Computed values

Task: estimate the PET-OMat-S (machine-learned potential) result for CoPt$_{8}$ (space group I4/mmm, No. 139) (at 10 GPa).
Answer: volume 14.6 A^3/atom

Task: estimate the HSEsol result for Mn$_{2}$CuGe (space group P4/mmm, No. 123) (remark: doubtful: it relaxed to a cell whose proportions differ from the given one's by over 8%).
Answer: lowest optical-branch frequency at the BZ center (negative for an imaginary mode) 80.60 cm⁻¹

Task: estimate the DFT (LDA) result for Sr$_{2}$Au (space group Pnnm, No. 58).
Answer: volume 38.2 A^3/atom

Q: What does DFT (r2SCAN) give for Ba$_{2}$Sr$_{3}$Pd (space group Immm, No. 71) (-2.4% biaxial strain in the (001) plane, other dimensions held)?
A: The lowest optical-branch frequency at the BZ center (negative for an imaginary mode) is 29.60 cm⁻¹.

Task: estimate the DFT-PBEsol result for Al (space group P6/mmm).
Answer: electronic density of states near the Fermi level (within about 0.2 eV) 0.435 states/eV per atom and avg. Fermi velocity v$_{F}$ 13.85 10⁵ m/s

Q: What does SevenNet-l3i5 (machine-learned potential) give for FePt$_{2}$Sb (space group I4/mmm, No. 139)?
A: The lowest optical-branch frequency at the BZ center (negative for an imaginary mode) is 67.48 cm⁻¹.

Task: estimate the r2SCAN+rVV10 result for Ti$_{4}$STe$_{7}$ (space group P3m1, No. 156).
Answer: heat of formation -0.81 eV per atom

Task: estimate the DFT (LDA) result for SrCaNCl (space group P$\bar{6}$m2, No. 187) (remark: doubtful: it includes the strain energy of another functional's geometry).
Answer: ΔE relative to P63mc 0.29 meV/atom

Q: What does DFT-PBEsol give for WNiIrRh (space group I$\bar{4}$m2, No. 119)?
A: The lowest optical-branch frequency at the BZ center (negative for an imaginary mode) is 143.9 cm⁻¹.

Q: What does hybrid DFT (HSE06) give for LiBiTi$_{2}$O$_{6}$ (space group P4mm, No. 99)?
A: The theoretical min. direct gap is 4.428 eV.

Task: estimate the DFT-PBEsol result for CsNa$_{2}$TaS$_{4}$ (space group I$\bar{4}$2m, No. 121).
Answer: heat of formation -1.19 eV per atom

Q: What does HISS give for CaCu2SiSe4 (space group I-42m)?
A: The theoretical energy band gap is 2.87 eV.